crystal & symmetry & theory & energy of formation [eV per atom] \\
\hline
C₁₆H₁₃N₃S & P-1 & r²SCAN+rVV10 & 0.0 \\
K₂EuMgSb₂ & Pmc2₁ & r²SCAN+rVV10 & -0.8 \\
C₁₉H₁₄FN₃O₃ & P-1 & r²SCAN+rVV10 & -0.1 \\
BiNpO₄(OH)₂ & P-1 & r²SCAN & -1.8 \\
LaMg₂CuAu₄ & R-3m & r²SCAN & -0.6 \\
MoNiAs & P-62m & r²SCAN & -0.2 \\
SnSbSe₄ & C2/m & r²SCAN+rVV10 & -0.3 \\
Ag6ZnIn2 & P42/mnm & r²SCAN & 0.0 \\
Pu₃Co & Cmcm & r²SCAN & 0.0 \\
Zn₈Si & I4/mmm & r²SCAN & 0.1 \\
ScZr₂In & I4/mmm & r²SCAN & -0.3 \\
Sr₂PdZnN & P2₁/m & r²SCAN & -0.6 \\
Y₆SbS₅ & C2/m & r²SCAN & -2.1 \\
Mn₂GaAl & Pmmm & r²SCAN & -0.3 \\
Zr₁₂AgIn₃ & P4/mmm & r²SCAN & -0.2 \\
Ba₆ZnGa₃ & P2₁/m & r²SCAN & -0.3 \\
BaIr₂Sn₄ & Pnma & r²SCAN & -0.5 \\
C₆H₇N₃OS & P-1 & r²SCAN+rVV10 & -0.1 \\
Sc₅ZrN₆ & C2/m & r²SCAN & -2.2 \\
Ba₂CuH₅ & I4mm & r²SCAN & -0.4 \\
ScHfIrPd & F-43m & r²SCAN & -1.0 \\
NbV₃Ru₄ & P4/mmm & r²SCAN & -0.3 \\
LaScAgGa & F-43m & r²SCAN & -0.4 \\
EuAuAl6 & P4/mmm & r²SCAN & -0.4 \\